Calculated properties

HSE06 predicts that a (001)-oriented surface of beryllium diphosphide in C2/c (film thickness 7.5 Å) has a CBM depth below vacuum of 3.50 eV. r2SCAN predicts that the (11-20) surface of Al2B2P3As in P3m1 (5.3 Å film) has a CBM depth below vacuum of 4.83 eV. r2SCAN gives a thin film exposing the (100) face of rubidium gold copper telluride (Rb2AuCuTe2) (about 8 Å thick, orientation given in the ordered crystal's axes, with thallium in place of the outermost rubidium) a CBM depth below vacuum of 3.98 eV. MGGAC predicts that neutral antisite vanadium on the P sublattice in a sheet of oxovanadium(V) phosphate (supercell of 28 atoms) has a CBM depth below vacuum of 6.19 eV. HISS predicts that a (100)-oriented surface of TlAsSe3 in P2_1 (film thickness 14.3 Å) has a CBM depth below vacuum of 3.59 eV. r²SCAN+D3(BJ) gives a (010)-oriented surface of magnesium yttrium hafnium oxide (MgY2HfO6) in P2_1/c (film thickness 5.7 Å) a CBM depth below vacuum of 2.14 eV. rVV10 predicts that an atomically thin sheet of CaSb2F12 in C2 (thickness 1 layer) has a CBM depth below vacuum of 6.29 eV. HSE06 predicts that a (10-10)-oriented surface of sodium thallium chromium chloride (NaTl2CrCl6) in P-3m1 (film thickness 11.9 Å) has a CBM depth below vacuum of 3.50 eV. HSEsol predicts that the (001) surface of Sr2SnS3 in C2/c (7.9 Å film) has a CBM depth below vacuum of 1.36 eV. r2SCAN gives a (010)-oriented surface of cesium strontium lead selenide (Cs2SrPb2Se4) in C2/m (film thickness 8.6 Å) a CBM depth below vacuum of 2.24 eV. MGGAC predicts that a (100)-oriented surface of rubidium potassium sulfide (RbKS) in Pnma (film thickness 12.2 Å) has a CBM depth below vacuum of 0.31 eV. TPSS predicts that a (001)-oriented surface of α-cristobalite beryllium difluoride in P4_12_12 (film thickness 5.0 Å) has a CBM depth below vacuum of 1.92 eV.